Computed values

monoclinic HfO2, substitutional Pd impurity at the Hf site, charge -2
functional: r2SCAN meta-GGA
remark: such values missed their lab check, which had only other elements; the frozen core may make Hf's shifts 10 to 20% too large
defect-induced change in the 4f binding energy of one hafnium atom 4.0 Å from the center of the defect (initial-state model, relative to the perfect crystal): -0.72 eV
defect-induced change in the 4f binding energy of one hafnium atom 4.1 Å from the center of the defect (initial-state model, relative to the perfect crystal): -0.56 eV
defect-induced change in the 4f binding energy of one hafnium atom 4.5 Å from the center of the defect (initial-state model, relative to the perfect crystal): -0.51 eV